Calculated properties

Within r²SCAN ΔSCF on r²SCAN+rVV10 geometries, a surface O atom (bonded to 3 La, and to Hf of the adsorbate; 1.0 Å below the adsorbate-free surface's top heavy atom) beside the adsorbed product of the step O-Hf(C5H5)(NMe2)2* + H2O → O-Hf(C5H5)(NMe2)(OH)* + HNMe2 (earlier: HfCp(NMe2)3 binds at O-H and loses NMe2 as HNMe2) on hydroxylated (0001) slab of hexagonal La₂O₃ (OH coverage: 10.0 nm⁻²) (surface coverage 0.83 nm⁻²) (remark: its lab check passed, but had no case like this; one of several forms of this termination; the surface is metastable, as it has a lower form; the substrate's O line converged slowly; the product may have lower forms) is found to have an initial-state part of the O 1s shift (relative to the substrate's own line) of 0.23 eV. An O atom (bonded to 1 H at 0.97 Å, 1 Si at 1.69 Å and 1 In at 2.25 Å; bonded to the added H; 0.8 Å into the amorphous SiO2 from the interface) at N on O's site with added H (charge +5; spin moment 1 μB; 0.9 Å into the amorphous InGaZnO4 from the interface) in a stack of a-SiO₂/a-InGaZnO₄ stack (model 2) was studied in PBEsol ΔSCF on HSE06 geometries (remark: atoms' shifts narrowly missed their lab check; one small model of the interface; includes a wider rearrangement of the stack; an unsure alignment; atoms move off their sites), where its initial-state part of the O 1s shift (relative to the same atom without the defect) equals 2.20 eV and its final-state (screening) part of the O 1s shift (relative to the same atom without the defect) equals 0.86 eV. Within r²SCAN ΔSCF on r²SCAN+rVV10 geometries, an O atom (in C4H13N2O3Si; bonded to O and C) of the adsorbed product of the step O-SiH(NMe2)2* + O3 → O-SiH(NMe2)(NMeCH2-OOOH)* (earlier: SiH(NMe2)3 binds at O-H and loses NMe2 as HNMe2) on α-cristobalite SiO₂(101) surface with 4.9 single silanol groups per nm² (surface coverage 0.61 nm⁻²) (remark: its lab check passed, but had no case like this; the product may have lower forms) is found to have an initial-state part of the O 1s shift (relative to the substrate's own line) of 1.51 eV. Within r²SCAN ΔSCF on r²SCAN+rVV10 geometries, an O atom (in HO2; bonded to H and O, and to Hf of the surface; donating an H bond to O) of reacted H2O2 (split into HO2 (on Hf) and H (on O)) on clean monoclinic HfO₂(001) slab (surface coverage 0.95 nm⁻²) (remark: its lab check passed, but had no case like this; the surface is metastable, as it has a lower form; other products may be lower) is found to have an initial-state part of the O 1s shift (relative to the substrate's own line) of 2.39 eV. Within r²SCAN ΔSCF on r²SCAN+rVV10 geometries, an O atom (in C5HF6O2; bonded to C, and to 2 Y of the surface) of reacted hexafluoroacetylacetone (enol) (split into C5HF6O2 (on Y) and H (on O)) on Y₂O₃(111) (bixbyite, clean surface) (surface coverage 0.52 nm⁻²) (remark: its lab check passed, but had no case like this; other products may be lower) is found to have an initial-state part of the O 1s shift (relative to the substrate's own line) of 3.02 eV. Within r²SCAN ΔSCF on r²SCAN+rVV10 geometries, an O atom (bonded to Mo; accepting 2 H bonds from O; one of 2 alike) of intact adsorbed MoO2Cl2 on AlN(0001) with three OH and one H₂O per four outermost Al atoms, one on each (surface coverage 1.00 nm⁻²) (remark: not checked against measurements; the slab has an unscreened polarization field; the surface is metastable, as it has a lower form) is found to have an initial-state part of the O 1s shift (relative to O bonded to Mo in gaseous MoO2Cl2) of -0.72 eV. Within r²SCAN ΔSCF on r²SCAN+rVV10 geometries, a surface O atom (bonded to Al, and to W of the adsorbate; 1.4 Å above the adsorbate-free surface's top heavy atom) beside reacted WOCl4 (split into Cl2OW (on Al and O) and 2 × Cl (on Al)) on bare alpha-Al₂O₃ (0001) (surface coverage 0.73 nm⁻²) (remark: its lab check passed, but had no case like this; other products may be lower) is found to have an initial-state part of the O 1s shift (relative to the substrate's own line) of 1.91 eV. An O atom (in ClMoO2; bonded to Mo; one of 2 alike) of reacted MoO2Cl2 (split into ClHMoO3 (with OH from the slab, with no bond to the surface) and Cl (on Zn)) on hydroxylated wurtzite ZnO(101̄0) (OH_t 3.0 nm⁻², OH_br 3.0 nm⁻², H₂O 3.0 nm⁻²) (surface coverage 0.75 nm⁻²) was studied in r²SCAN ΔSCF on r²SCAN+rVV10 geometries (remark: its lab check passed, but had no case like this; other products may be lower), where its initial-state part of the O 1s shift (relative to the substrate's own line) equals 0.81 eV. An O atom (bonded to 2 Si at 1.65 to 1.66 Å with an angle of 142°; 5.8 Å from the defect's centre; 0.1 Å into the Si from the Si/SiO2 interface at the channel's upper face) at interstitial H (charge 0; spin moment 1 μB; 1.4 Å into the amorphous SiO2 from the Si/SiO2 interface at the channel's upper face) in a stack of HfO₂/SiO₂ (IL)/Si(001) was studied in PBEsol ΔSCF on HSE06 geometries (remark: atoms' shifts narrowly missed their lab check; one small model of the interface; includes this model's interface dipole), where its initial-state part of the O 1s shift (relative to the mean line inside the amorphous SiO2 on the channel's upper face without the defect) equals 0.07 eV and its final-state (screening) part of the O 1s shift (relative to the mean line inside the amorphous SiO2 on the channel's upper face without the defect) equals -1.08 eV. Within r²SCAN ΔSCF on r²SCAN+rVV10 geometries, an O atom (bonded to C and Si, and to Ta of the surface; O-C 1.44 Å, O-Si 1.70 Å, O-surface Ta 2.23 Å) of intact adsorbed Si(OEt)4 on clean, distorted cubic TaN(100) surface (surface coverage 0.65 nm⁻²) (remark: not checked against measurements; the thin slab distorts; the surface is metastable, as it has a lower form; the slab is probably too thin, so it may be 0.4 eV off) is found to have an initial-state part of the O 1s shift (relative to O bonded to C and Si in gaseous Si(OEt)4, after adding the adsorbate-free surface's work function) of 1.82 eV. An O atom (bonded to 1 H at 0.98 Å and 2 Ga at 1.86 to 1.90 Å; bonded to the added H; 4.2 Å into the amorphous InGaZnO4 from the interface) at a Ga vacancy with added 2 H (charge +2; spin moment 1 μB; 2.3 Å into the amorphous InGaZnO4 from the interface) in a stack of amorphous HfO₂ on an amorphous InGaZnO₄ substrate was studied in PBEsol ΔSCF on HSE06 geometries (remark: atoms' shifts narrowly missed their lab check; one small model of the interface; includes a wider rearrangement of the stack; atoms move off their sites), where its initial-state part of the O 1s shift (relative to the mean line inside the amorphous InGaZnO4 without the defect) equals 0.92 eV and its final-state (screening) part of the O 1s shift (relative to the mean line inside the amorphous InGaZnO4 without the defect) equals 0.94 eV. Within r²SCAN ΔSCF on r²SCAN+rVV10 geometries, an O atom (in HO2; bonded to H and O; accepting an H bond from O, donating an H bond to N) of the adsorbed product of the step NH2* + H2O2 → OOH* + NH3 on a-Si₂N₂O terminated by NH₂ (1.7 nm⁻²), OH (3.4 nm⁻²) and NH (3.4 nm⁻²) (surface coverage 0.85 nm⁻²) (remark: not checked against measurements; one small patch, and a learned potential made the glass; the surface is metastable, as it has a lower form; the product may have lower forms) is found to have an initial-state part of the O 1s shift (relative to O bonded to H and O in gaseous H2O2) of -0.04 eV. Within PBEsol ΔSCF on HSE06 geometries, an O atom (bonded to 2 Si at 1.62 to 1.66 Å with an angle of 129°; 5.2 Å from the defect's centre; 0.8 Å into the amorphous SiO2 from the interface) at interstitial H (charge 0; spin moment 1 μB; 0.9 Å into the amorphous SiO2 from the interface) in a stack of SiO2 on Si0.75Ge0.25(001) strained to Si (remark: atoms' shifts narrowly missed their lab check; one small model of the interface; the alloy is an ordered stand-in) is found to have an initial-state part of the O 1s shift (relative to the mean line inside the amorphous SiO2 without the defect) of -0.12 eV and a final-state (screening) part of the O 1s shift (relative to the mean line inside the amorphous SiO2 without the defect) of -1.09 eV.